DFT results

tetragonal AuGeYZn2 [I4mm, No. 107] / WC / mean density of states in a window of roughly ±0.2 eV centred on EF 0.305 states/eV per atom
orthorhombic CoSiTi [Pnma, No. 62] / r2SCAN / cell volume per atom 12.8 Å³/atom
hexagonal As2CdFr2Zn [P-6m2, No. 187], +1% biaxial strain in the (0001) plane / PET-MAD-S 1.6 (machine-learned potential) / energy relative to the unstrained structure 1.856 meV/atom / avg. in-plane stress (+ = tension) 0.844 GPa
B11 AgTi / PBEsol / a-axis lattice constant 2.865 angstrom / unit-cell parameter c 8.078 angstrom / density 7.800 g/cm³ / average nearest-neighbor distance 2.813 angstrom [experimental value: a = 4.11 Å (tP4)]
monoclinic Co3Ge3PdSi [Cm, No. 8], -0.8% biaxial strain in the (100) plane / r2SCAN / cell volume per atom 13.4 Å³/atom
tetragonal P2Rb2SSc2 [I4/mmm, No. 139] / PET-MAD-S 1.6 (machine-learned potential) / bulk modulus B 32 GPa
rhombohedral La2Sb2Te3 [R-3m, No. 166] / rVV10 / mean density of states in a window of roughly ±0.2 eV centred on EF 0.937 states/eV per atom / polycrystalline shear modulus in the Voigt-Reuss-Hill approximation 10.98 GPa / E_Hill 29.39 GPa / stiffness matrix element C11 49.65 GPa / stiffness matrix element C12 21.30 GPa / stiffness matrix element C13 17.70 GPa
cubic MgPo [F-43m, No. 216] / PBEsol+SOC / cell volume per atom 37.0 Å³/atom